DFT results

- Pb₂Pd₃Sb (space group #36): Ziman's formula (on r2SCAN's electron-phonon coupling, with PBEsol's spin-orbit correction) phonon-limited TCR at 300 K 0.339 % per K
- GaHfScGe₃ (space group #38): Ziman's formula (on r2SCAN's electron-phonon coupling, with PBEsol's spin-orbit correction) phonon-limited TCR at 300 K 0.361 % per K